| crystal | case | method | remark | result |
|---|---|---|---|---|
| zero-bias junction of FE Hf0.5Zr0.5O2(001) (Pca2_1) with Ta-terminated TaN(111) on both sides | 6 cation planes thick, ordered alloy, rock-salt TaN strained to fit the film, abrupt single-domain model, polarization counted from cubic fluorite | HSE06 band edges on the r2SCAN+rVV10 line-up | this method missed its lab check; the film is so thin that its interfaces distort its middle; an electrode reconstructed | electron barrier (interface that the polarization points away from) 1.49 eV; electron barrier (interface that the polarization points toward) 2.08 eV; hole barrier (interface that the polarization points away from) 4.34 eV; hole barrier (interface that the polarization points toward) 3.75 eV |
| clean TiO2 anatase (101) | ordered monolayer of the phosphonic acid C4H11O3P (R-PO(OH)2 → RPO3H* + H*, R = butyl, H* on a surface anion), 5.17 molecules per nm², 2 per cell | optB88-vdW on rev-vdW-DF2 geometries | not checked against measurements; protons moved, so the layer isn't quite the equation's product | reaction energy per molecule (from the uncoated surface and the gas, negative if favourable) -2.42 eV |